{"formula": "Ag4Au9Ga2", "sg": "P31m", "xc": "r2SCAN", "E_f [eV per atom]": -0.04}